Calculated properties

crystal, space group, functional, bulk modulus [GPa]
CuHf2Mo, "Fm-3m, cubic", DFT-r2SCAN, 156